[PBEsol] Li2H4O2BrCl [P21/m]: electron band mass = 0.41 m_e
[r2SCAN+D3(BJ)] AlGa3As2P2 [Cmm2, #35]: volume = 21.4 Å³ per atom
[PBE+D3(BJ)] WSSe [P-3m1, #164], freestanding sheet, 2-layer slab: electron affinity (EA) = 3.41 eV
[MACE-MPA-0 (machine-learned potential)] MnFe [P4/mmm], (110) surface, 8.6 Å film: γ_surf = 2.83 J/m^2
[HSE06@PBE] zinc(II) selenide (ZnSe), (110)-oriented slab, ~12 Å thick, outermost Se replaced by Te: computed lowest direct band-gap energy E_dir = 2.270 eV
[r2SCAN+D3(BJ)] monoclinic indium monoselenide: mean layer spacing = 4.465 Å
[PBEsol] Pd4GeSi3 [Pm]: DOS within ~0.4 eV of EF = 0.262 states/eV per atom
[PBEsol] ordered Cd0.8Zn0.2Te [Imm2, #44]: electron band mass = 0.05 m_e
[revPBE+D3(BJ)] Li2CuGe [F-43m, #216]: DOS within ~0.2 eV of EF = 0.266 states/eV per atom, average Fermi velocity = 9.172 10⁵ m/s
[r2SCAN] ZrTiSe4, sheet: electron affinity (EA) = 5.48 eV
[PBE+D3(BJ)] W3MoS4Se4 [Pmm2, #25], neutral W vacancy (site 1 of 3), cell size N_atoms = 24: mean radial displacement of the defect's first coordination shell (positive outward) = 0.023 Å, maximum change in position of a host atom = 0.082 Å
[PBE+D3(BJ)] In3TeSeS [Cm, #8], freestanding sheet, 1-layer slab: average distance from each atom to its closest neighbor = 2.636 Å, thickness excluding van der Waals radii = 5.872 Å, lattice parameter along the a axis = 4.079 Å, unit cell dimension b = 21.05 Å